First-principles data

At the transition-state theory on r2SCAN+rVV10 level, one CO2 molecule in densified amorphous SiO2 (at one cell's bottleneck, in a ring of 9 Si and 9 O atoms, centred 1.87 Å from the nearest atom of the undisturbed glass, closest contact O to O 2.25 Å) (remark: not checked against measurements; the glass is a bond-switching model; uncertain by an order of magnitude or more; a real film may be far more permeable) shows a log10 permeability coefficient (mol m⁻¹ s⁻¹ Pa⁻¹) for that cell at 25 °C, dilute gas of -59.1, a log10 permeability coefficient (mol m⁻¹ s⁻¹ Pa⁻¹) for that cell at 200 °C, dilute gas of -43.3, a log10 permeability coefficient (mol m⁻¹ s⁻¹ Pa⁻¹) for that cell at 400 °C, dilute gas of -35.3 and a log10 permeability coefficient (mol m⁻¹ s⁻¹ Pa⁻¹) for that cell at 900 °C, dilute gas of -27.0.